Computed values

HSE gives TlBa<sub>2</sub>InS<sub>4</sub> in #40 a computed lowest direct bandgap of 2.93 eV.
HSE predicts that FrRbI<sub>2</sub> in #166 has a computed lowest direct bandgap of 4.69 eV.
HSE predicts that SrCa2P2 in P-3m1 has a computed lowest direct bandgap of 2.74 eV.
HSE gives CsBiF<sub>6</sub> in #225 a computed lowest direct bandgap of 5.79 eV.
PBE0 gives BaSiO<sub>3</sub> in #4 a computed lowest direct bandgap of 7.13 eV, a crystallographic density D<sub>x</sub> of 4.26 g/cm3 and an energy relative to the most stable decomposition products of 29 meV atom⁻¹. Experiment gives BaSiO3 (P212121) a density of 4.4 g/cm³ (given as specific gravity).
r²SCAN predicts that SiHS in #148 has a computed lowest direct bandgap of 3.43 eV.
HSE gives Be3PN in Imma a computed lowest direct bandgap of 1.06 eV.
r2SCAN+rVV10 gives Li2CdCl4 in Cmmm a computed lowest direct bandgap of 4.66 eV.
HSE predicts that Cs2PbSeBr6 in I4/m has a computed lowest direct bandgap of 1.76 eV.
HSE gives SiPS in #35 a computed lowest direct bandgap of 2.16 eV.
HSE gives Li<sub>2</sub>BeTeBr<sub>2</sub> in #156 a computed lowest direct bandgap of 3.22 eV.
HSE predicts that Li<sub>2</sub>TeO<sub>4</sub> in #74 has a computed lowest direct bandgap of 3.89 eV.